First-principles data

NbCo$_3$Al$_2$ in P4/mmm; r2SCAN+rVV10; near-Fermi-level density of states (DOS, window half-width ≈ 0.2 eV): 0.452 states/eV per atom
Ni6SnTe2 in I4mm; optB88-vdW; near-Fermi-level density of states (DOS, window half-width ≈ 0.2 eV): 0.630 states/eV per atom
MgCu$_4$Bi in F-43m, Pt$_{\mathrm{Cu}}$ defect, on 1 of 16 sublattice sites; r2SCAN+rVV10; near-Fermi-level density of states (DOS, window half-width ≈ 0.4 eV): 0.316 states/eV per atom
Ir$_4$PtAl$_5$ (110) surface in P4/mmm, 8.3-Å-thick slab; DFT (LDA); near-Fermi-level density of states (DOS, window half-width ≈ 0.2 eV): 0.509 states/eV per atom
full-Heusler FeCo$_2$Ge, Cd$_{\mathrm{Co}}$ defect, on 1 of 16 sublattice sites; DFT (r2SCAN); cell parameter a: 5.763 Å; doped-site bond distance d$_{avg}$, averaged over the 8 nearest neighbours: 2.605 Å; volumetric strain based on volume per atom: 3.145 %
cubic pyrochlore Ca$_2$Nb$_2$O$_7$, C$_{\mathrm{O}}$ defect (next to 4 Ca), on 1 of 28 sublattice sites; DFT (r2SCAN) (remark: doubtful: two programs disagree under PBEsol); maximum spin magnetic moment on a single atom: 0.851 μB
Zr4TaN4 in I4/m, (001) surface, 9.2 Å film; optPBE-vdW; near-Fermi-level density of states (DOS, window half-width ≈ 0.2 eV): 0.370 states/eV per atom
B$_2$Al$_8$P$_2$SbAs$_7$ in Pm; DFT (PBEsol); energy relative to the composition-weighted average of BAl$_4$PSb$_4$ and BAl$_4$PAs$_4$ in their R3m forms: 26.41 meV per atom
ZrGa2Al3, (001) film, about 12 Å thick (on the ordered crystal's own axes); DFT (LDA); near-Fermi-level density of states (DOS, window half-width ≈ 0.2 eV): 0.351 states/eV per atom
NbCuAl2 in P4/mmm, Co substituting for Cu, 1 in 8; hybrid DFT (HSE06); near-Fermi-level density of states (DOS, window half-width ≈ 0.4 eV): 0.224 states/eV per atom; DOS spin polarization near E$_F$: -13.64 %; total spin moment m$_s$ of the cell: 2.732 μB; maximum spin magnetic moment on a single atom: 2.206 μB
Sr$_2$Pd$_2$Zn$_3$ in C2/m; MACE-MPA-0 (machine-learned potential); lowest optical-branch frequency at the BZ center (negative for an imaginary mode): 62.45 cm^-1
WPt$_2$ in P6/mmm; PET-OMat-S (machine-learned potential); cell volume per atom: 15.6 Å^3/atom
ScPd$_2$Cu, thin (100)-oriented layer, t$_{film}$ ≈ 10 Å, surface ∥ parent {110}_tet, Mn replacing the outermost Cu; DFT (PBEsol); average nearest-neighbor distance: 2.690 Å; vertical height h between the lowest and highest atoms: 8.475 Å; substituent–host nearest-neighbor distance in the film: 2.676 Å
La$_4$Al$_3$InSe$_8$ in Cm; PET-OMat-S (machine-learned potential); compression modulus: 55 GPa
MgNiSi (010) surface in Pnma, 11.9-Å-thick slab; DFT (r2SCAN); E$_{surf}$: 1.53 J/m^2
BaAuAl2Ge in I4mm, As substituting for Ge, 1 in 5; HSE03; near-Fermi-level density of states (DOS, window half-width ≈ 0.4 eV): 0.279 states/eV per atom
In$_4$SnTe$_5$ (100) surface in I4/mmm, 8.8-Å-thick slab; DFT (PBEsol); work function φ: 4.47 eV
Pt$_2$NiCuAl$_6$ in P3m1, Va$_{\mathrm{Al}}^{0}$ defect (next to 3 Cu and 3 Pt), 30-atom supercell; DFT (r2SCAN); near-Fermi-level density of states (DOS, window half-width ≈ 0.4 eV): 0.227 states/eV per atom
Ti6Ni7Al16 in Fm-3m, Fe substituting for Ni (site 1 of 2), 1 in 7; DFT (PBEsol); near-Fermi-level density of states (DOS, window half-width ≈ 0.4 eV): 0.472 states/eV per atom
HfO$_2$ (001) surface in Pbcn, 10.4-Å-thick slab; HSEsol+SOC; calculated band gap E$_g$: 5.13 eV [lab value: bulk HfO2 (monoclinic, P21/c): band gap = 5.8 eV]
Nb$_7$Ru (100) surface in I4/mmm, 9.1-Å-thick slab; HSE12s; work function φ: 4.52 eV
beta-ZrSi, Ti$_{\mathrm{Zr}}$ defect, on 1 of 12 sublattice sites; MACE-MPA-0 (machine-learned potential); energy of substitution: 0.56 eV
gamma-MoC in P-6m2; vdW-DF3-opt2; near-Fermi-level density of states (DOS, window half-width ≈ 0.4 eV): 0.234 states/eV per atom
LaPd3In2 in P63/mmc; DFT (r2SCAN); cell parameter a: 4.641 Å; lattice parameter c: 13.24 Å
MoP in P6$_3$/mmc, Mo$_{\mathrm{P}}^{0}$ defect, biaxially strained by +1% in the (0001) plane, supercell of 36 atoms, phosphorus-rich; PET-OMAD-S (machine-learned potential); formation energy E$_f$: 5.89 eV
VRu$_2$Zn in Fm-3m, Va$_{\mathrm{V}}^{0}$ defect, 32-atom supercell; hybrid DFT (HSE06); near-Fermi-level density of states (DOS, window half-width ≈ 0.4 eV): 0.646 states/eV per atom
Sc$_2$TiGa$_9$ in P4/mmm, Va$_{\mathrm{Ga}}^{0}$ defect (site 2 of 4), supercell size: 24 atoms, reference: pure elements; PET-OMat-S (machine-learned potential); formation energy E$_f$: 0.80 eV
BaNi2Ga2 in I4/mmm; PET-OMat-S (machine-learned potential); cell volume per atom: 19.7 Å^3/atom
TaIrSi in Pnma, (110) surface, 6.5 Å film; PET-OMAD-S (machine-learned potential); E$_{surf}$: 2.78 J/m^2
V$_2$Co$_2$SiGe in P-4m2; DFT (PBEsol) (remark: doubtful); static relative permittivity: 43.0
La$_2$Ir$_2$Ni (100) surface in Immm, 8.5-Å-thick slab; hybrid DFT (HSE06); calculated band gap E$_g$: 0.00 eV
Rh5NiIn6 in P2/m, (001) surface, 13.7 Å film; optB88-vdW; near-Fermi-level density of states (DOS, window half-width ≈ 0.2 eV): 0.439 states/eV per atom